Computed values

Ta4NbN5 [Cm], point defect Hf_Ta (site 3 of 4), substitution level 1/12 by HSEsol -> density of states within about 0.4 eV of the Fermi level 0.188 states/eV per atom
IrNi2Ge [P4/mmm] by AM05 -> density of states within about 0.4 eV of the Fermi level 0.913 states/eV per atom